Simulation summary

crystal & case & theory & remark & base-10 logarithm of the uptake rate on W(110) relative to HfO$_{2}$ at 150 °C & base-10 logarithm of the uptake rate on W(110) relative to HfO$_{2}$ at 250 °C & base-10 logarithm of the uptake rate on W(110) relative to HfO$_{2}$ at 350 °C \\
\hline
bare W(110) versus amorphous HfO2 with 6.7 OH per nm² & initial uptake of tetrakis(dimethylamido)hafnium after the inhibitor butanal (100 Pa; a full layer wherever it stays), precursor at 10 Pa & transition-state theory on rev-vdW-DF2//r²SCAN+rVV10 (no better than guessing on published processes) & this method missed its lab check on sticking probabilities; first steps on ideal surfaces, not a film's selectivity; one patch of a glass that a learned potential made; this approach missed its lab check on selectivity; uptake on HfO2 is rough; uptake on W(110) may be too high & -19.7 & -18.0 & -16.6 \\